Computed values

1. TbNiGe₃ (terbium nickel germanide) (Cmmm): r2SCAN unscreened Drude plasma energy 4.15 eV, minimum principal-axis bare plasma energy ħω_p,min 2.52 eV, lowest plasmon frequency 16.58 eV, percentage of solar radiation absorbed by an opaque slab 45 %, T_lum (film thickness 10 nm) 22 %, width of the hyperbolic frequency range 0.00 eV
2. intermetallic La₃YRu₂ (C2/m): r2SCAN unscreened Drude plasma energy 2.72 eV, minimum principal-axis bare plasma energy ħω_p,min 2.06 eV, lowest plasmon frequency 11.57 eV, percentage of solar radiation absorbed by an opaque slab 50 %, T_lum (film thickness 10 nm) 24 %, width of the hyperbolic frequency range 0.00 eV